Task: estimate the r2SCAN+rVV10 result for the etch step (*O)SnF3 + HF(g) + H2O(g) → *OH + H2O(g) + SnF4(g) (HF breaking the last Sn-O back bond, with H2O as the proton's relay; once the site has reacted with 2 HF; Sn in place of the reacting Si atom; the site also has a dative bond to *OH) on α-cristobalite SiO2(101) with 4.9 single silanols per nm² (1.63 nm² cell) (remark: this method missed its lab check on barriers; a barrierless path may exist; a better way to the gas may need less; a higher saddle may lie on the way; a lower adsorbed state, with the proton already passed, may exist; a proton is already shared or passed in the adsorbed state; other bonds change too; the saddle covers only a later part of the step).
Answer: overall barrier (largest rise from any state to a later one, desorption included) 2.96 eV

Q: What does RPBE on rescaled rev-vdW-DF2 geometries give for inward diffusion of H at the Ir(111) surface (1.7 H atoms/nm², from its most stable site up to 2.15 Å deep to that 2.15 to 4.3 Å deep)?
A: The overall barrier (without zero-point energy) is 0.33 eV.

Task: estimate the RPBE//r2SCAN+rVV10 result for the etch step *WO + *F → WOF(g) (the W is an adatom, and takes F from the terrace) on W(110) with its terrace covered by 0.9 F per nm² (1.13 nm² surface cell) (remark: not checked against measurements; the open-shell product is less sure).
Answer: overall barrier (largest rise from any state to a later one, desorption included) 5.29 eV

Task: estimate the RPBE//r2SCAN+rVV10 result for the etch step *RhCl + *Cl → RhCl2(g) (the Rh is an adatom, and takes Cl from the terrace) on Rh(111) with 1.0 Cl per nm² on its terrace (0.99 nm² cell) (remark: not checked against measurements; a higher saddle may lie on the way; its electronic state is in doubt; r2SCAN+rVV10's magnetism here may be an artefact; the open-shell product is less sure).
Answer: overall barrier (largest rise from any state to a later one, desorption included) 2.84 eV

Q: What does RPBE//r2SCAN+rVV10 give for the etch step (*Br)2(*O)3AlBr → the surface without it + AlBr3(g) (AlBr3 leaving; once the site has reacted with 3 HBr) on bare α-Al2O3(0001) (1.37 nm² cell) (remark: not checked against measurements; other bonds change too; the products lie above the transition state; the saddle covers only part of the step)?
A: The overall barrier (largest rise from any state to a later one, desorption included) is 4.17 eV.

Task: estimate the RPBE on rescaled rev-vdW-DF2 geometries result for outward diffusive transport of hydrogen at the stepped (321)-oriented Mo surface (most weakly bound atom of a 14.4 atoms/nm² H adlayer (8 per cell), the rest remaining adsorbed, from its most stable site at a depth of 2.15–4.3 Å to its most stable subsurface site within 2.15 Å of the surface) (remark: not checked against measurements).
Answer: overall barrier (without zero-point energy) 0.27 eV

Q: What does r2SCAN+rVV10 give for the reaction H* + H* → H2(g) (recombinative desorption) at two neighbouring atoms of a step's edge (Si-H and Ge-H) on hydrogen-passivated silicon (001) 2×1 surface having SB steps without rebonded edge atoms (4.73 nm² surface cell) (remark: this method missed its lab check on barriers; a spin crossing wasn't calculated; a state with two lone dangling bonds may have a lower, spin-polarized form; includes a rearrangement after desorption)?
A: The overall barrier (largest rise from any state to a later one, desorption included) is 2.21 eV.

Task: estimate the ωB97M-V//r2SCAN+rVV10 result for the ligand transfer F* + HCOOH → HCOO* + HF, which hands HCOO to the added Al atom (originally bonded to 5 F) on α-AlF3(01-12) with one added AlF3 unit (1.92 nm² cell) (remark: r2SCAN+rVV10 missed its lab check on barriers; a higher saddle may lie on the way; a lower path may exist; the barrier may be largely the molecule's release from another site; the product has a lower form).
Answer: overall barrier (largest rise from any state to a later one, desorption included) 2.60 eV